Calculated properties

[DD-PBE0 on HSE06 geometries] beta-Ga2O3 (C2/m), Hf on Ga's site next to Mg on Ga's site, charge +1, spin 1/2, on the Ga site with 6 O at a mean 2.00 Å and the Ga site with 6 O at a mean 2.00 Å, about C1 symmetry, nucleus: Ga with 6 O at 1.93 to 2.09 Å, 2.09 Å from the atom with the most spin: ⁶⁹Ga nuclear quadrupole coupling eQV_zz/h = 19.0 MHz, spin density integrated over the atom's Voronoi cell = -0.006 electrons